Simulation summary

Q: What does PBEsol on HSE06 geometries give for Ta substituting for Al in AlN (charge +1, spin 1/2, about Cs symmetry, nucleus: N with 3 Al at 1.91 Å and 1 Ta at 2.08 Å, 2.08 Å from the atom with the most spin)?
A: The isotropic ¹⁴N hyperfine coupling a is -3.11 MHz, the axial ¹⁴N hyperfine coupling b (A∥ = a + 2b) is 2.16 MHz, the quadrupole coupling eQVzz/h of ¹⁴N is -0.47 MHz and the net spin on the atom (in its Voronoi cell) is 0.064 electrons.

Q: What does r2SCAN on HSE06 geometries give for a complex of Si substituting for B and Si substituting for B in h-BN (#194) (at the measured lattice, charge +1, spin 1/2, about C1 symmetry, nucleus: N with 3 B at 1.45 Å, 3.07 Å from the atom with the most spin) (remark: in a test radical the isotropic part was over 25% off the all-electron value)?
A: The isotropic ¹⁴N hyperfine coupling a is 15.0 MHz and the axial ¹⁴N hyperfine coupling b (A∥ = a + 2b) is 3.27 MHz.

Task: estimate the r2SCAN on HSE06 geometries result for In on Ga's site next to a vacancy of N in wurtzite GaN (P63mc) (charge 0, spin 1/2, about Cs symmetry, nucleus: N with 4 Ga at 1.93 to 1.96 Å, 3.85 Å from the atom with the most spin, mean of 2 alike) (remark: in a test radical the isotropic part was over 25% off the all-electron value).
Answer: isotropic ¹⁴N hyperfine coupling a 13.6 MHz and axial ¹⁴N hyperfine coupling b (A∥ = a + 2b) 1.00 MHz